Formula  Method  Remark  Reaction energy for separately adsorbed reactants and products [eV]
the reaction CH3C* → CH2C* + H* on Si-terminated tetragonal WSi2(112)  r2SCAN+rVV10//rev-vdW-DF2  not checked against measurements; the surface itself rearranges  0.09